rutile TiO2, Ag_Ti, charge state +1 | DFT-r2SCAN (remark: such values missed their lab check, which had only other elements; metastable, as the same atoms form a lower defect) | Ti 2p core-electron binding energy shift ΔCEBE referenced to defect-free bulk (initial-state model, mean of 2 atoms at a distance of 3.0 Å from the defect centre): -0.03 eV